{"compound": "YCuNiGe2", "space_group": "I-4m2, tetragonal", "method": "r2SCAN+rVV10", "remark": "doubtful: it includes the strain energy of another functional's geometry", "E_f [eV/atom]": -0.67}
{"compound": "CrPdFe3Ni", "space_group": "R3m, rhombohedral", "method": "AM05", "density of states N(E) averaged over approximately EF ± 0.4 eV [states/eV per atom]": 1.733, "DOS spin polarization near EF [%]": 6.45, "largest local spin magnetic moment μ_spin [μ_B]": 2.384}
{"compound": "Cd4SSe2Te", "space_group": "R3m", "method": "r²SCAN", "me* [m₀]": 0.09}
{"compound": "Ge2Bi2S2Te3", "space_group": "R3m, rhombohedral", "method": "r2SCAN+rVV10", "remark": "without LO-TO splitting", "top zone-centre optical mode [cm-1]": 241}
{"compound": "Cr3SnGe2", "space_group": "P6/mmm", "method": "HSE12s", "remark": "without LO-TO splitting", "top zone-centre optical mode [cm-1]": 404}
{"compound": "Cs3TaSeTe3", "space_group": "R3m, rhombohedral", "method": "DSH", "calculated energy band gap [eV]": 3.28}
{"compound": "NbWSSe3", "space_group": "P3m1, trigonal", "system": "at 4 GPa", "method": "r2SCAN+rVV10", "calculated energy band gap [eV]": 0.00}
{"compound": "Co4Ga3Ge", "space_group": "P4/mmm, tetragonal", "system": "+0.5% uniaxial strain along [110]", "method": "PBEsol", "remark": "without LO-TO splitting", "top zone-centre optical mode [cm-1]": 246}
{"compound": "FePdP", "space_group": "P4/nmm, tetragonal", "method": "HSE06", "remark": "doubtful", "average volume per atom [Å^3/atom]": 13.2}
{"compound": "Ga3Al2Bi3Sb2", "space_group": "C2, monoclinic", "system": "+0.8% biaxial strain in the (001) plane", "method": "SevenNet-l3i5 (machine-learned potential)", "remark": "without LO-TO splitting", "top zone-centre optical mode [cm-1]": 226}
{"compound": "VSe4", "space_group": "P4/mcc, tetragonal", "system": "on the lattice of NbSe4", "method": "r²SCAN", "density of states N(E) averaged over approximately EF ± 0.2 eV [states/eV per atom]": 0.342}
{"compound": "tin carbide", "space_group": "P42/mnm, tetragonal", "method": "B1WC", "calculated Eg^dir [eV]": 1.857}